DFT results

[DD-PBE0 on HSE06 geometries] 4H-SiC (P63mc), Be on C's site, 4H polytype, charge -1, spin 1/2, on the quasi-cubic site of C, about Cs symmetry, nucleus: Si with 4 C at 1.89 to 1.91 Å, 3.15 Å from the atom with the most spin: atomic spin population (Voronoi partitioning) = 0.004 electrons
[DFT (r2SCAN)] amorphous In-Ga-Zn oxide (In:Ga:Zn = 2:1:2), 14 non-hydroxyl O atoms (those within 4 Å of the defect) at two interstitial H from a split H2 (charge 0; as one H on metal and a hydroxyl; the metals nearest to either H are Zn at 1.6 Å, In at 2.7 Å, In at 2.8 Å, Zn at 2.8 Å and In at 3.1 Å) (remark: not checked against measurements; a learned potential made the glass): average defect-induced change in the initial-state O 1s binding energy of the same atoms = -0.04 eV
[PBE0-D3(BJ)/SMD//B3LYP-D4] Hf–O bond cleavage in the hafnium silicate cluster model Hf(OSiH3)2(OH)–OSiH3 by aqueous H2O2 with the reagent's O–O bond left intact, microsolvated by 3 extra waters, 1 mol/L etchant, metal binds the entering ligand first (remark: this method missed its lab check; includes the metal's uptake of water; the metal may hold too few waters; forms with a further bridge, which can be much lower, were left out): free energy of the pre-reaction complex with respect to the isolated reactants at 25 °C = -33.0 kJ/mol, Gibbs free energy of the first transition state (Hf-O bond formation and H transfer) relative to the separated reactants at 25 °C = 18.1 kJ/mol, ΔG for forming the first intermediate, with the bond unbroken and a new non-water ligand on the metal, from the separate reactants at 25 °C = -31.1 kJ/mol, free energy at 25 °C of the second activated complex (2 hydrogen transfers) relative to the sum of the individual reactant free energies = -5.1 kJ/mol, ΔG(separated reactants → Int2) at 25 °C, with the bond still intact and a new ligand other than water on the metal = -4.5 kJ/mol, Gibbs free energy of TS3 (Hf-O bond cleavage) relative to the separated reactants at 25 °C = 15.1 kJ/mol
[r²SCAN with semicore states] amorphous ternary oxide containing indium and zinc in a mole ratio of 5 to 1, O atom (bonded to 4 In at 2.09 to 2.49 Å) (the lower in coupling of 2 such), pristine structure from quench run 3 (remark: such values missed their lab check; a learned potential made the glass; the sign means little, as η is near 1): oxygen-17 quadrupolar coupling C_Q = -1.50 MHz